DFT results

Crystal, System, Functional, Remark, A_iso(¹⁸³W) [MHz]
GaN, "W(Ga) defect, charge +1, spin 1, about C3v symmetry, nucleus: W with 4 N at 1.98 to 2.03 Å, part of the defect and with the most spin", HSE06, "transition-metal guests' couplings missed their lab check; much of the isotropic part may be the PAW potential's error; the PAW potential made test molecules' isotropic parts too large; the orbital term is left out, and may be large; the isotropic part lacks core polarization; in a test radical the isotropic part was over 25% off the all-electron value", -121